Calculated properties

formula, space group, system, functional, remark, result
Ba2MnZn2As2O2, I4/mmm, -, r2SCAN, -, DOS within ~0.4 eV of EF 0.053 states/eV per atom; near-EF spin polarization 31.47 %; highest spin moment of any atom 4.176 μB
rhombohedral Cd₃Mg₂SeTe₄, R3m, -, r2SCAN, -, electron effective mass 0.14 m₀
orthorhombic CuGaMg₆, Amm2, "substitutional Li on the Mg site (site 2 of 4), substituted fraction x = 1/24", r2SCAN, -, unit-cell parameter a 4.750 angstrom; change in cell volume per atom -0.319 %
monoclinic Ge₁₀SiSn, Cm, "neutral Si self-interstitial, supercell size: 36 atoms, reference: pure elements", r2SCAN, doubtful, E_f 3.41 eV